Computed values

Calculations on Nb$_4$CoNi$_5$Al$_2$ (space group Amm2, no. 38) with r²SCAN (remark: doubtful: the cell and its end members may not have kept one structure) yield an energy of mixing from Nb2Co3Al and Nb2Ni3Al in the P63/mmc structure of -4.840 meV/atom.